- ScZnGaSi (Pmmm), on the lattice of ScZnGaAl: HSE06 (remark: doubtful) avg. Fermi velocity v_F 6.916 10⁵ m/s
- Mn₂AlGe (#107): HSEsol avg. Fermi velocity v_F 3.698 10⁵ m/s